First-principles data

Calculations on hexagonal H [P63/mmc] with PBE0 yield a calculated Eg (direct) of 11.02 eV. As measured, H2 (solid, P63/mmc) has an optical gap of 11.1 eV (solid hydrogen, absorption edge, approximate).
Calculations on GaSc2AlN4 [I4/mmm] (at 6 GPa) with DFT (PBEsol) yield a calculated Eg (direct) of 0.664 eV.
Calculations on tetragonal ordered GaP0.4As0.6 [I-4m2] (-2.4% equibiaxial strain in (001), other strain components zero) with DFT (LDA) yield an average nearest-neighbor distance of 2.342 Å, a shortest P–neighbor distance in the first coordination shell of 2.319 Å and a longest P–neighbour distance in the first coordination sphere of 2.319 Å.
Calculations on Mn3Ag2Cu [P3m1] with PET-OMat-S (machine-learned potential) yield a bulk modulus B0 of 84 GPa.